gallium aluminum phosphide (GaAlP2) [C2/m], under an applied pressure of 2 GPa | r2SCAN (remark: doubtful) | mean clamped-ion dielectric constant 10.27 | mean long-wavelength refractive index 3.205
NiZnAl [Pmmm] | HSE06 | atomic volume 14.9 Å³ per atom
Sc-Cr-Mn-Fe compound Sc2CrMn2Fe [C2/m] | r2SCAN (remark: doubtful) | atomic volume 16.2 Å³ per atom
BiLu2AsO8 [C2], -1.2% (001) biaxial strain | PBEsol | atomic volume 11.8 Å³ per atom
PtSi3C3Sn [Pm] | HLE17 | electronic density of states near the Fermi level (within about 0.2 eV) 0.182 states/eV per atom
lanthanum lutetium tantalum oxide (LaLuTa2O8) [C2] | MACE-MPA-0 (machine-learned potential) | atomic volume 13.0 Å³ per atom
H4SnNCl3 [R3] | r²SCAN+D3(BJ) | lowest optical-branch frequency at the BZ center (negative for an imaginary mode) 42.46 cm^-1
RhBaSiO6 [P312] | HSE06 (remark: without LO-TO splitting) | highest phonon wavenumber at q = 0 (without LO–TO splitting) 738 cm^-1
chalcopyrite SnZnN2, +0.5% (001) biaxial strain | HSE06 | atomic volume 13.5 Å³ per atom
SrLaZnNbO6 [P1] | PBEsol | mass per unit volume 6.333 g cm⁻³ | mean nearest-neighbor separation 2.071 Å | lattice constant a 5.607 Å | length of lattice vector b 5.621 Å | unit-cell edge length c 5.625 Å | avg. NN distance at the Sr site (12 neighbors) 2.835 Å
Cd2ZnBeSeTe3 [Amm2] | PBEsol+U | calculated energy gap 0.82 eV
lanthanum platinum palladium phosphide (La2PtPdP2) [P-6m2] | SevenNet-l3i5 (machine-learned potential) | atomic volume 21.4 Å³ per atom
Pt-Co-Al compound Pt2CoAl [P4/mmm] | PBEsol (remark: without LO-TO splitting) | highest phonon wavenumber at q = 0 (without LO–TO splitting) 279 cm^-1
lead tin oxide (PbSn4O9) [C2] | HSE06 | atomic volume 15.7 Å³ per atom
Zr2GeSiO8 [I-4] | N12 | calculated lowest direct band-gap energy E_dir 4.427 eV
Mo-Co compound MoCo [Pmma] | r2SCAN | lowest optical-branch frequency at the BZ center (negative for an imaginary mode) 88.25 cm^-1